PBE0 gives tetragonal ordered Al0.5Ga0.5Sb (P-4m2) (remark: doubtful: it includes the strain energy of another functional's geometry) an excess enthalpy over a mechanical mixture of F-43m GaSb and F-43m AlSb of 2.865 meV/atom.